At the PBE0 level, AlPS3Se in P1, triclinic shows a computed widest gap near the Fermi level of 3.844 eV and a computed gap between filled and empty levels of 3.844 eV.

At the r2SCAN meta-GGA level, a neutral vacancy on the K sublattice (VK) (site 2 of 3) in K5F4Cl in R-3m, rhombohedral (40-atom cell) shows a computed widest gap near the Fermi level of 5.777 eV and a computed gap between filled and empty levels of 0.000 eV.

According to GGA-PBEsol, neutral N at an interstitial site (N_i) in Ni2PtCo in I-4m2, tetragonal (32-atom cell) (remark: doubtful) has a net spin moment of the cell of 24.41 μB.

At the PET-OMat-S (machine-learned potential) level, ScSe2 in C2/m, monoclinic shows a volume of 24.9 Å³ per atom.

According to PET-OMat-S (machine-learned potential), In3Fe in P42/mnm, tetragonal has a bulk modulus of 76 GPa.

According to PBE0, Si3Ge5 in Amm2 (remark: doubtful: the run may have ended in a false, metastable or unconverged electronic or spin state) has a computed band gap of 0.00 eV.

According to r²SCAN+D4, Cu2SiSe4 in I-42m, tetragonal has a density of states within about 0.4 eV of the Fermi level of 0.662 states/eV per atom.

According to r²SCAN+SOC, ZnLaSi(11-20) surface in P-6m2, hexagonal (16.7 Å film) has a surface energy of 1.37 J/m².

At the HSE06 hybrid DFT level, a neutral Hg vacancy (site 2 of 6) in Hg6SSe5 in Cm (24-atom cell, from the pure elements) (remark: doubtful: it includes the strain energy of another functional's geometry) shows a defect formation energy of 2.34 eV.

According to HSE06 hybrid DFT, Al4P3N in Pm-3m has a density of states within about 0.4 eV of the Fermi level of 0.189 states/eV per atom.

At the r2SCAN meta-GGA level, NiNbHfGe2 in C2/m, monoclinic shows a density of states within about 0.4 eV of the Fermi level of 0.477 states/eV per atom.

At the HSE06 hybrid DFT level, Zn substituting for In in InGa2AlP4 in Pmm2 (1 in 4) shows a computed widest gap near the Fermi level of 2.031 eV and a computed gap between filled and empty levels of 0.000 eV.

At the r2SCAN meta-GGA level, ScLiNa2Cl6 in R3, rhombohedral shows a lattice constant a of 6.717 Å and a lattice constant c of 17.68 Å.

At the r2SCAN meta-GGA level, Rh2Ti in Cmmm, orthorhombic shows a lattice constant a of 3.843 Å, a lattice constant b of 11.92 Å, a lattice constant c of 3.727 Å, a density of 9.868 g/cm³, a mean distance to the nearest neighbour of 2.639 Å and a shortest distance between two atoms of 2.606 Å.

According to GGA-PBEsol, a slab cut parallel to the (110) plane of ScRbO2 (about 10 Å thick (on the ordered crystal's own axes), with K for the outermost Rb) has an ionization potential of 4.51 eV.

At the PET-OMAD-S (machine-learned potential) level, Ba2PtAl2 in R-3m shows a lowest optical phonon at the zone centre (negative if imaginary) of 49.32 cm⁻¹.